DFT results

formula	space group	functional	calculated electronic band gap [eV]
monoclinic LiAu3Hf2O6	C2/m, #12	DFT-r2SCAN	1.9